Simulation summary

Crystal & System & Theory & Remark & Result \\
\hline
(101) surface of α-cristobalite SiO2 with 4.9 Q³ silanols per nm² & reaction O-Si(SiCl3)(OH)2* + H2O → O-Si(OH)3* + SiHCl3 (co-reactant's ligand exchange; following O-H* + Si2Cl6 → O-Si(SiCl3)Cl2* + HCl and then O-Si(SiCl3)Cl2* + H2O → O-Si(SiCl3)Cl(OH)* + HCl and then O-Si(SiCl3)Cl(OH)* + H2O → O-Si(SiCl3)(OH)2* + HCl; the grafted Si is bonded to one O of the surface; SiCl3 = trichlorosilyl), cell area 1.63 nm² & HSE06-D3(BJ)//r²SCAN+rVV10 with a CCSD(T) cluster correction & r2SCAN+rVV10 missed its lab check on barriers; a higher saddle may lie on the way & intrinsic activation energy (adsorbed state to transition state) 1.28 eV; ETS relative to the separated reactants 0.52 eV; Ea,rev (from adsorbed products) 2.15 eV \\
H-terminated Ge(110) (one H per surface Ge atom) & etch step (*Ge)(*GeH)2Ge(OH) + HF(g) → (*GeH)2GeF(OH) + *GeH (HF breaking the Ge-Ge back bond), cell area 1.36 nm² & rev-vdW-DF2//r²SCAN+rVV10 & r2SCAN+rVV10 missed its lab check on barriers & barrier height ΔE‡ above the adsorbed pre-reaction complex 1.72 eV; barrier height relative to the separated reactants 1.20 eV; activation energy of the reverse reaction 1.21 eV \\